First-principles data

C2 N2 O2 Sr1 [C2/c] / SevenNet-l3i5 (machine-learned potential) (remark: without LO-TO splitting) / maximum zone-center phonon frequency (no LO-TO splitting) 2236 1/cm
NaCl-type indium(II) telluride, under biaxial strain of -3.6% in the (001) plane / PET-OMat-S (machine-learned potential) (remark: without LO-TO splitting) / maximum zone-center phonon frequency (no LO-TO splitting) 109 1/cm
Ga2O3 [R3m], on the lattice of Al2O3 / SevenNet-l3i5+D3(BJ) (machine-learned potential) (remark: without LO-TO splitting) / maximum zone-center phonon frequency (no LO-TO splitting) 855 1/cm [measured: unstrained Ga2O3 (β, C2/m): highest zone-centre phonon 772 cm⁻¹ (298 K, Ag(10), highest Raman-active mode)]
Nb1 P1 S4 [I-4], under biaxial strain of +2% in the (001) plane / SevenNet-l3i5 (machine-learned potential) (remark: without LO-TO splitting) / maximum zone-center phonon frequency (no LO-TO splitting) 386 1/cm
Pb2HfTiO6 [P4/mmm] / DFT (PBEsol) (remark: without LO-TO splitting) / maximum zone-center phonon frequency (no LO-TO splitting) 751 1/cm
CdZnTe2 [P-4m2] / CHGNet 0.3.0 (machine-learned potential) (remark: without LO-TO splitting) / maximum zone-center phonon frequency (no LO-TO splitting) 127 1/cm
Fe3Co2Ni7 [P-4m2] / MEAM (force field) (remark: without LO-TO splitting) / maximum zone-center phonon frequency (no LO-TO splitting) 303 1/cm
Cu2CdTiS4 [I-42m], -2.25% biaxial strain in the (110) plane / PET-MAD-S 1.6 (machine-learned potential) (remark: without LO-TO splitting) / maximum zone-center phonon frequency (no LO-TO splitting) 410 1/cm
CsCl-type ScAg / DFT (r2SCAN) (remark: without LO-TO splitting) / maximum zone-center phonon frequency (no LO-TO splitting) 165 1/cm
InGaSe2, sheet / PET-OMAD-S+D3(BJ) (machine-learned potential) (remark: without LO-TO splitting) / maximum zone-center phonon frequency (no LO-TO splitting) 270 1/cm
B1 Fe1 Pd1 [Ima2] / PET-OMat-S (machine-learned potential) (remark: without LO-TO splitting) / maximum zone-center phonon frequency (no LO-TO splitting) 406 1/cm
Al1 N6 Sc2 Y3 [Cm] / PET-MAD-S 1.6 (machine-learned potential) (remark: without LO-TO splitting) / maximum zone-center phonon frequency (no LO-TO splitting) 650 1/cm
Co1 Fe1 [P-6m2], -1.5% biaxial strain parallel to (0001), zero out-of-plane strain / SevenNet-l3i5 (machine-learned potential) (remark: without LO-TO splitting) / maximum zone-center phonon frequency (no LO-TO splitting) 327 1/cm
BiSbSe2Te, sheet, +2% biaxial strain in its plane / DFT (PBEsol) (remark: without LO-TO splitting) / maximum zone-center phonon frequency (no LO-TO splitting) 178 1/cm
Au1 Ge2 Pt1 Zn2 [R-3m] / SevenNet-l3i5 (machine-learned potential) (remark: without LO-TO splitting) / maximum zone-center phonon frequency (no LO-TO splitting) 150 1/cm
Al2 Bi1 La1 O6 [Imm2] / MACE-MPA-0 (machine-learned potential) (remark: without LO-TO splitting) / maximum zone-center phonon frequency (no LO-TO splitting) 701 1/cm
Ga2 Ge1 O7 Si1 [Cm] / MACE-MPA-0 (machine-learned potential) (remark: without LO-TO splitting) / maximum zone-center phonon frequency (no LO-TO splitting) 1001 1/cm
Pt3 Th1 [Pm-3m] / DFT (PBEsol) (remark: without LO-TO splitting) / maximum zone-center phonon frequency (no LO-TO splitting) 149 1/cm
Ga1 Ge1 H1 Sr1 [P3m1], under biaxial strain of -1% in the (10-10) plane / DFT (r2SCAN) (remark: without LO-TO splitting) / maximum zone-center phonon frequency (no LO-TO splitting) 1206 1/cm
MnGeO4 [Cmmm] / MACE-MPA-0 (machine-learned potential) (remark: not the ground state; without LO-TO splitting) / maximum zone-center phonon frequency (no LO-TO splitting) 727 1/cm
Ge2 Si1 [Imm2], at a pressure of 8 GPa / DFT (PBEsol) (remark: without LO-TO splitting) / maximum zone-center phonon frequency (no LO-TO splitting) 442 1/cm
WMoS4, sheet, -1% biaxial strain in its plane / GFN1-xTB (tight binding) (remark: without LO-TO splitting) / maximum zone-center phonon frequency (no LO-TO splitting) 439 1/cm
As1 Mg6 P3 [R-3m] / PET-OMAD-S (machine-learned potential) (remark: without LO-TO splitting) / maximum zone-center phonon frequency (no LO-TO splitting) 375 1/cm
TiO2 [Fm-3m], on the lattice of ZrO2 / PET-MAD-S 1.6 (machine-learned potential) (remark: without LO-TO splitting) / maximum zone-center phonon frequency (no LO-TO splitting) 452 1/cm [measured: unstrained TiO2 (rutile, P42/mnm): highest zone-centre phonon 826 cm⁻¹ (single crystal, B2g mode)]
Cd2 S1 Se1 [P-4m2], uniaxial [100] strain of -2% / PET-OMat-S (machine-learned potential) (remark: without LO-TO splitting) / maximum zone-center phonon frequency (no LO-TO splitting) 241 1/cm
LiScO$_{2}$ (lithium scandium oxide) [P4$_{1}$2$_{1}$2] / rigid-ion Morse (force field) (remark: without LO-TO splitting) / maximum zone-center phonon frequency (no LO-TO splitting) 804 1/cm
AlNbO$_{4}$ (aluminium niobate) [Pnc2] / DFT (PBE) (remark: without LO-TO splitting) / maximum zone-center phonon frequency (no LO-TO splitting) 844 1/cm
Ag1 Br2 Cu1 [R3m] / SevenNet-l3i5 (machine-learned potential) (remark: without LO-TO splitting) / maximum zone-center phonon frequency (no LO-TO splitting) 164 1/cm
B8 magnesium telluride / DFT (r2SCAN) (remark: without LO-TO splitting) / maximum zone-center phonon frequency (no LO-TO splitting) 307 1/cm
Co4 Ge1 Pt1 [P-6m2] / MACE-MPA-0 (machine-learned potential) (remark: without LO-TO splitting) / maximum zone-center phonon frequency (no LO-TO splitting) 259 1/cm
Ag1 Ga1 S4 Zn2 [Pmn2$_{1}$] / PET-OMAD-S (machine-learned potential) (remark: without LO-TO splitting) / maximum zone-center phonon frequency (no LO-TO splitting) 359 1/cm
Be1 Mg1 S4 Zn2 [R3m] / PET-MAD-S 1.6 (machine-learned potential) (remark: without LO-TO splitting) / maximum zone-center phonon frequency (no LO-TO splitting) 612 1/cm